DFT (r2SCAN) predicts that H$_{i}$-Cl$_{C}$ in 4H-SiC (h configuration on the C sublattice, M(q = +1) = 1 μ_B, M(q = 0) = 0 μ_B, with the q = +1 state metastable) (remark: depends on the cell's size; this method missed its lab check) has a transition level above valence band (+1/0) of 2.12 eV and a transition level below conduction band (+1/0) of 0.49 eV. r²SCAN with HSE06 band edges predicts that Si on Se's site in MgZn3Se4 in P-43m (an ordered alloy) (remark: an unsure finite-size correction; the host's gap may be too narrow) has a transition level above valence band (+4/+2) of 0.54 eV and a transition level below conduction band (+4/+2) of 2.10 eV. hybrid DFT (HSE06) predicts that Au/2H-WSe$_2$ (adatom on a free-standing monolayer, ε$_{xx}$ = ε$_{yy}$ = +4%) (remark: such values missed their lab check) has a transition level above valence band (+1/0) of 0.32 eV, a transition level below conduction band (+1/0) of 1.17 eV, a transition level relative to the vacuum level (+1/0) of -5.27 eV, a transition level above valence band (0/-1) of 1.73 eV, a transition level below conduction band (0/-1) of -0.25 eV and a transition level relative to the vacuum level (0/-1) of -3.86 eV. hybrid DFT (HSE06) gives F on Te's site in zinc-blende CdTe in F-43m (in its lowest form at each charge) (remark: not checked against measurements) a transition level above valence band (+1/-1) of 1.47 eV, a pressure coefficient of the transition level's height above the valence band (+1/-1) of -125 meV/GPa and a pressure coefficient of the transition level's depth below the conduction band (+1/-1) of 211 meV/GPa. DD-r²SCAN gives F$_{i}$-V$_{Ga}$ in wurtzite GaN in #186 (spin state with total moment 1 μB for defect charge -1 and 0 μB for defect charge -2) a transition level above valence band (-1/-2) of 2.27 eV and a transition level below conduction band (-1/-2) of 1.42 eV. DD-RSH-CAM gives the N$_{i}$ defect in ZrSiO$_4$ in #141 (remark: a lower state may be missing; the guest may have taken a host atom's site; this method missed its lab check) a transition level above valence band (-1/-3) of 5.57 eV and a transition level below conduction band (-1/-3) of 2.43 eV. hybrid DFT (HSE06) predicts that Fe$_{Ga}$-C$_{O}$ in β-Ga$_2$O$_3$ (lowest-energy configuration for each charge state) (remark: the pair may not be bound; not checked against measurements) has a transition level above valence band (0/-1) of 3.43 eV, a pressure coefficient of the transition level's height above the valence band (0/-1) of 1 meV/GPa and a pressure coefficient of the transition level's depth below the conduction band (0/-1) of 45 meV/GPa. HISS gives O$_{i}$-Zr$_{Si}$ in quartz (SiO$_2$) in #154 (total magnetic moment 1 μB for q = -1 and 0 μB for q = -2, metastable configuration at q = -2) (remark: this method missed its lab check) a transition level above valence band (-1/-2) of 5.01 eV and a transition level below conduction band (-1/-2) of 3.96 eV. hybrid DFT (HSE06) predicts that the Cr$_{Ga}$ defect in Ga$_3$AlP$_4$ in #215 (chemically ordered alloy) (remark: less sure for a partly filled d or f shell; a charge may not be stable; this method missed its lab check) has a transition level above valence band (-1/-2) of 2.05 eV and a transition level below conduction band (-1/-2) of 0.24 eV. DD-r²SCAN predicts that C on O's site next to Ge on Al's site in alpha-Al2O3 in R-3c (in its lowest form at each charge) (remark: not checked against measurements) has a transition level above valence band (+1/0) of 3.89 eV, a pressure coefficient of the transition level's height above the valence band (+1/0) of 1 meV/GPa and a pressure coefficient of the transition level's depth below the conduction band (+1/0) of 49 meV/GPa. DD-r²SCAN gives C$_{N}$-Be$_{B}$ in BN in #216 (lowest-energy configuration for each charge state) (remark: the pair may not be bound; not checked against measurements) a transition level above valence band (-1/-2) of 3.73 eV, a pressure coefficient of the transition level's height above the valence band (-1/-2) of 4 meV/GPa and a pressure coefficient of the transition level's depth below the conduction band (-1/-2) of 0 meV/GPa. G₀W₀@r²SCAN + r²SCAN relaxation energies gives Li on Zr's site in ZrO2 in Pca21 (remark: a charge may not be stable; the host's gap may be too narrow; the carriers probably lie mostly on the host's atoms; not converged with the cell's size; not checked against measurements) a transition level above valence band (+1/0) of 1.42 eV.